Simulation summary

| Compound | Symmetry | Case | Functional | Remark | Defect formation energy [eV] |
|---|---|---|---|---|---|
| Ba4SrAu2O8 | No. 139 | neutral Ba_i, 30-atom cell, from the pure elements | MACE-MPA-0 (machine-learned potential) | - | -0.5 |
| PuPt | No. 63 | neutral Pu_Pt, 24-atom cell, Pt-rich | r2SCAN | doubtful: it includes the strain energy of another functional's geometry | 5.0 |
| MgZr3Ti2 | No. 123 | neutral Vac_Ti, 24-atom cell, from the pure elements | r2SCAN+SOC | doubtful: it includes the strain energy of another functional's geometry | 2.1 |
| V3Cu | No. 223 | neutral vanadium on the copper site, 32-atom cell, V-rich | r2SCAN | doubtful | -0.2 |